## thermal ALD of Al3Sc on Al/Sc-terminated Al3Sc(111) from Sc(MeCp)3, then AlH3(N(CH3)3), doses: 10 Pa for 2 s then 100 Pa for 10 s, with 5 s purges
a mean-field microkinetic model on rev-vdW-DF2 (worse than guessing on published processes) results
remark: this model missed its lab check; growth from the precursor alone may be false; the precursor already loosens a ligand as it lands; the model has no sink for the precursor's carbon, so any that stays limits growth; saturation is unsure, as dense layers rebuild the surface; the cycles deposit an excess of the co-reactant's metal, with solid AlN favoured; the co-reactant alone keeps depositing its own metal
net per-cycle Al growth at 400 °C: 20000 atoms/nm²

## thermal ALD of CuAl2 on Al/Cu-terminated θ-CuAl2(101) from [CuI]3, then Al(CH3)3, doses: 10 Pa for 2 s then 100 Pa for 10 s, with 5 s purges
a mean-field microkinetic model on optB88-vdW//rev-vdW-DF2 (worse than guessing on published processes) results
remark: this model missed its lab check; growth may be false or begin too cold, as the functionals may put it too far downhill; growth from the precursor alone may be false; saturation is unsure, as dense layers rebuild the surface; unlimited, CVD-like growth from an endless supply of gas, off the film's composition, with solid C favoured; the co-reactant alone keeps depositing its own metal
net per-cycle Al growth at 400 °C: 2.3 atoms/nm²
net per-cycle Cu growth at 400 °C: 0.67 atoms/nm²

## thermal ALD, film: Ni2Al3, starting surface: Ni2Al3(10-11), Al-terminated, pulse sequence: Ni(CO)4, Al(CH3)2Cl, H2, doses: 10 Pa for 2 s then 100 Pa for 10 s then 100 Pa for 10 s, with 5 s purges
a mean-field microkinetic model on r2SCAN+rVV10//rev-vdW-DF2 (worse than guessing on published processes) results
remark: this model missed its lab check; growth from the precursor alone may be false; the model has no sink for the precursor's carbon, so any that stays limits growth; the cycles deposit an excess of the co-reactant's metal, with solid C favoured; the co-reactant alone keeps depositing its own metal
net per-cycle Al growth at 300 °C: 1.1 atoms/nm²
net per-cycle Ni growth at 300 °C: 0.00 atoms/nm²

## thermal ALD of CuAl on Al/Cu-terminated η2-CuAl(001) (axes b < c < a) from [Cu(iPr-amd)]2, then Al(CH3)3, doses: 10 Pa for 2 s then 100 Pa for 10 s, with 5 s purges, iPr-amd: N,N'-diisopropylacetamidinate
a mean-field microkinetic model on r2SCAN+rVV10//rev-vdW-DF2 (worse than guessing on published processes) results
remark: this model missed its lab check; growth from the precursor alone may be false; the precursor already loosens a ligand as it lands; the model has no sink for the precursor's carbon, so any that stays limits growth; saturation is unsure, as dense layers rebuild the surface; the cycles deposit an excess of the co-reactant's metal, with solid C favoured; the co-reactant alone keeps depositing its own metal
net per-cycle Al growth at 400 °C: 69 atoms/nm²
net per-cycle Cu growth at 400 °C: 0.00 atoms/nm²

## NiAl thermal ALD on Al/Ni-terminated NiAl(110) using Ni(allyl)Cp followed by AlH(CH3)2, doses: 10 Pa for 2 s then 100 Pa for 10 s, with 5 s purges
a mean-field microkinetic model on rev-vdW-DF2 (worse than guessing on published processes) results
remark: this model missed its lab check; the model has no sink for the precursor's carbon, so any that stays limits growth; saturation is unsure, as dense layers rebuild the surface; no growth of NiAl, with solid C favoured; that may be false, as this functional puts deposition too far uphill
net per-cycle Al growth at 100 °C: 0.00 atoms/nm²
net per-cycle Ni growth at 100 °C: 0.00 atoms/nm²

## thermal ALD of CoAl on Al/Co-terminated CoAl(110) from Co(Me-amd)2, then Al(CH3)2Cl, then H2, doses: 10 Pa for 2 s then 100 Pa for 10 s then 100 Pa for 10 s, with 5 s purges, Me-amd: N,N'-dimethylacetamidinate
a mean-field microkinetic model on r2SCAN+rVV10//rev-vdW-DF2 (worse than guessing on published processes) results
remark: this model missed its lab check; the model has no sink for the precursor's carbon, so any that stays limits growth; the precursor may be bound too weakly, as this method favours another spin; the slab's lower magnetic state isn't used; self-limited growth, with solid AlN favoured
net per-cycle Al growth at 200 °C: 0.35 atoms/nm²
net per-cycle Co growth at 200 °C: 0.35 atoms/nm²